An O atom (bonded to H and C, and to Ga of the surface; donating an H bond to O) of intact adsorbed iPrOH on non-crystalline InGaZnO4 carrying 6.9 OH per nm² of surface (surface coverage 0.86 nm⁻²) was studied in PBEsol ΔSCF on r2SCAN+rVV10 geometries (remark: not checked against measurements; one small patch, and a learned potential made the glass; the surface is metastable, as it has a lower form), where its core-level O 1s binding-energy shift (relative to O bonded to H and C in gaseous iPrOH) equals -0.77 eV.